r2SCAN gives N_i-Sn_Hf in monoclinic hafnium dioxide (P21/c) (minimum-energy configuration at every charge state) (remark: not checked against measurements) a lowest principal value of the elastic dipole (positive if it expands the crystal) (charge -3, Fermi level at the valence band top) of -1.2 eV, a middle principal value of the elastic dipole (positive if it expands the crystal) (charge -3, Fermi level at the valence band top) of 7.8 eV and a highest principal value of the elastic dipole (positive if it expands the crystal) (charge -3, Fermi level at the valence band top) of 22.4 eV.
DD-r2SCAN gives Si_Al-Hf_Al in θ-aluminium oxide (C2/m) (minimum-energy configuration at every charge state) (remark: not checked against measurements) a lowest principal value of the elastic dipole (positive if it expands the crystal) (charge 0) of 9.6 eV, a middle principal value of the elastic dipole (positive if it expands the crystal) (charge 0) of 17.6 eV and a highest principal value of the elastic dipole (positive if it expands the crystal) (charge 0) of 31.0 eV.
r2SCAN predicts that V_Ga-Fe_Ga in wurtzite gallium(III) nitride (P63mc) (minimum-energy configuration at every charge state) (remark: the spin is unsure; not checked against measurements) has a lowest principal value of the elastic dipole (positive if it expands the crystal) (charge 0) of 1.7 eV, a middle principal value of the elastic dipole (positive if it expands the crystal) (charge 0) of 2.6 eV and a highest principal value of the elastic dipole (positive if it expands the crystal) (charge 0) of 3.6 eV.
HSE06 gives B on C's site next to Be on Si's site in 4H-SiC (P63mc) (in its lowest form at each charge) (remark: not checked against measurements) a lowest principal value of the elastic dipole (positive if it expands the crystal) (charge -2, Fermi level at the valence band top) of 0.0 eV, a middle principal value of the elastic dipole (positive if it expands the crystal) (charge -2, Fermi level at the valence band top) of 4.9 eV and a highest principal value of the elastic dipole (positive if it expands the crystal) (charge -2, Fermi level at the valence band top) of 13.0 eV.